Calculated properties

Formula, Case, Method, Deformation energy of the sheet [eV]
"one Ta atom on free-standing monolayer 1H-MoS₂ with one S vacancy in the top face, under 6% biaxial tensile strain", at the top of the penetration barrier, r²SCAN+rVV10, 1.30
one Cr adatom on freestanding perfect 1H-WSe₂ monolayer with the in-plane lattice expanded by 2% biaxially, at the top of the penetration barrier, r²SCAN+rVV10, 4.20